crystal; space group; system; method; remark; result
isolated Ta adatom on the bare TiC(100) surface; -; -; r2SCAN+rVV10; this method missed its lab check on barriers; hopping diffusion barrier E_hop along the lowest-barrier direction 1.045 eV
loss of one F atom from adsorbed CH3F to the Co(0001) surface, leaving CH3* and F*; -; -; RPBE//rev-vdW-DF2; the barrier may be too low, as DFT didn't follow the whole path; transition-state level on the energy profile, with the gas-phase reactant as zero 1.29 eV
single Sn adatom at a close-packed step on the Nb(110) surface; -; -; transition-state theory on PBEsol; the same calculation in r2SCAN+rVV10 missed its lab check on barriers; "periphery-diffusion hopping rate per path along the foot of the step at 25 °C 250000 s⁻¹; periphery-diffusion hopping rate per path along the foot of the step at 100 °C 6.1e+06 s⁻¹; periphery-diffusion hopping rate per path along the foot of the step at 250 °C 2.4e+08 s⁻¹; periphery-diffusion hopping rate per path along the foot of the step at 400 °C 1.8e+09 s⁻¹"
In-Ga-O in the amorphous phase (In:Ga at. ratio 3:1); -; "O atom (bonded to 2 In and 2 Ga; 3.26 Å from the defect) at an O vacancy (charge 0; the missing O was bonded to 2 In and 1 Ga; nearest metals In at 1.6 Å, Ga at 1.6 Å, In at 2.3 Å, In at 3.2 Å and Ga at 3.5 Å)"; DFT-r2SCAN; "not checked against measurements; a learned potential made the glass; with the core hole its sign may differ"; "initial-state O 1s core-level binding energy shift relative to the O average in the defect-free film 0.30 eV; initial-state oxygen 1s core-electron binding energy minus that of the same atom without the defect -0.06 eV"
bilayer of GaSe-type GaInS2 (S-Ga-In-S from the bottom) on ZrS2 with its upper layer shifted 5/12 of the cell's long diagonal from AbC CaaC stacking; -; stacking written bottom first, anion sites capitalized, strained to a common cell, AbC AbbA stacking sits at 1/3; r2SCAN+rVV10; not checked against measurements; "energy relative to AbC AbbA stacking 10.56 meV per unit cell; vertical distance between the nearest atomic planes of adjacent layers 3.116 Å; ΔV (top vacuum − bottom vacuum) -382.4 mV"
Ge; P63/mmc; O on Ge's site at the I3 (T2) stacking fault on (0001), charge 0, relative to its site in the bulk; PBEsol on rescaled r2SCAN geometries (VASP); not checked against measurements; "relative energy of the site with local hexagonal stacking at a distance of 1.2 Å from the middle of the fault 0.084 eV; relative energy of the site with local cubic stacking at a distance of 2.1 Å from the middle of the fault 0.089 eV; relative energy of the site with local cubic stacking at a distance of 4.5 Å from the middle of the fault 0.074 eV"
gas-phase protolysis TaH3Cp2 + HCOOH → TaH2(HCOO)Cp2 + H2; -; -; ωB97M-V//ωB97X-D3(BJ); this method missed its lab check on activation energies; ΔH‡ (298 K, singlet path, vs. separated reactants) 92.5 kJ mol⁻¹
In-Zn-O in the amorphous phase (In:Zn at. ratio 1:5); -; O atom (bonded to 2 In and 2 Zn at 1.95 to 2.44 Å), quenched, defect-free, sample ID 6; LAK on r2SCAN geometries; "such values missed their lab check; a learned potential made the glass"; ¹⁷O quadrupole coupling C_Q (eQV_zz/h) -2.08 MHz